DFT results

Within GGA-PBEsol, L21 ZrNi2Al is found to have a D_calc of 7.042 g/cm³, an avg. NN distance r_NN of 2.623 Å, a lattice constant a of 6.057 Å and a mean distance between the nickel site and the 8 closest atoms of 2.623 Å. As measured, it has a = 6.123 Å (Cu2MnAl type).

GaAlAs2 (space group R-3m) was studied in GGA-PBEsol, where its D_calc equals 5.528 g/cm³, its avg. NN distance r_NN equals 2.634 Å, its lattice constant a equals 3.751 Å, its lattice parameter c equals 18.24 Å and its mean distance between the arsenic site and the 6 closest atoms equals 2.646 Å.

Within GGA-PBEsol, TaSiN2 (space group #156) is found to have a D_calc of 9.061 g/cm³, an avg. NN distance r_NN of 1.834 Å, a lattice constant a of 2.948 Å, a lattice parameter c of 5.772 Å and a mean distance between the silicon site and the 4 closest atoms of 1.769 Å.

titanium(III) oxide (Ti2O3) (space group #164) was studied in GGA-PBEsol, where its D_calc equals 4.378 g/cm³, its avg. NN distance r_NN equals 1.990 Å, its lattice constant a equals 3.017 Å, its lattice parameter c equals 6.913 Å and its mean distance between the titanium site and the 7 closest atoms equals 2.188 Å. Measurements on Ti2O3 (hexagonal, R-3c) find a density of 4.6 g/cm³ (theoretical density).

Hf2VB6 (space group #166) was studied in GGA-PBEsol, where its D_calc equals 9.556 g/cm³, its avg. NN distance r_NN equals 1.980 Å, its lattice constant a equals 5.327 Å, its lattice parameter c equals 10.03 Å, its mean interatomic distance between hafnium and its 12 nearest neighbouring atoms equals 2.441 Å and its mean interatomic distance between vanadium and its 12 nearest neighbouring atoms equals 2.434 Å.

Within GGA-PBEsol, nickel monoaluminide (NiAl) (space group #187) is found to have a D_calc of 5.847 g/cm³, an avg. NN distance r_NN of 2.461 Å, a lattice constant a of 2.724 Å, a lattice parameter c of 3.785 Å and a mean distance between the nickel site and the 12 closest atoms of 2.593 Å. Experimentally, NiAl (Pm-3m) has a density of 5.9 g/cm³ (298 K).

Within GGA-PBEsol, InAl2P3 (space group #156) is found to have a D_calc of 3.290 g/cm³, an avg. NN distance r_NN of 2.390 Å, a lattice constant a of 3.962 Å, a lattice parameter c of 9.716 Å and a mean distance between the phosphorus site and the 4 closest atoms of 2.429 Å.

Within GGA-PBEsol, In (space group I4/mmm) is found to have a D_calc of 7.465 g/cm³ and an avg. NN distance r_NN of 3.252 Å. Experiment gives it a density of 7.3 g/cm³ (face-centred tetragonal, 293 K).